First-principles data

We ran PET-MAD-S 1.6+D3(BJ) (machine-learned potential) on HgZn2SeTe2 (space group Imm2) and found that its Hill-averaged shear modulus GH is 21.12 GPa, its VRH Young's modulus is 55.54 GPa, its ν (Hill average) is 0.315, its polycrystalline longitudinal elastic wave velocity vl is 3.460 km s⁻¹, its polycrystalline transverse sound velocity is 1.798 km s⁻¹ and its elastic-constant Debye temperature TD is 196.8 K. We ran DFT (PBEsol) on KNbS3 (space group Amm2) and found that its Hill-averaged shear modulus GH is 18.35 GPa, its VRH Young's modulus is 48.54 GPa, its ν (Hill average) is 0.323, its polycrystalline longitudinal elastic wave velocity vl is 4.614 km s⁻¹, its polycrystalline transverse sound velocity is 2.360 km s⁻¹ and its elastic-constant Debye temperature TD is 276.7 K. When ScPdCu2Ni2 (space group Imm2) is calculated with PET-OMat-S (machine-learned potential), the Hill-averaged shear modulus GH is 64.83 GPa, the VRH Young's modulus is 169.7 GPa, the frequency of the highest optical mode at Γ in the computed cell is 353.4 cm-1, the E_mix (ref. ScPdNi4 and ScPdCu4, both F-43m) is -12.99 meV per atom, the ν (Hill average) is 0.309 and the polycrystalline longitudinal elastic wave velocity vl is 5.335 km s⁻¹. We ran MACE-MPA-0 (machine-learned potential) on Ir3Zn (space group P4/mmm) and found that its Hill-averaged shear modulus GH is 116.3 GPa, its VRH Young's modulus is 304.9 GPa, its single-crystal elastic constant C11 is 531.3 GPa, its single-crystal elastic constant C12 is 153.9 GPa, its single-crystal elastic constant C13 is 201.8 GPa and its single-crystal elastic constant C33 is 301.3 GPa.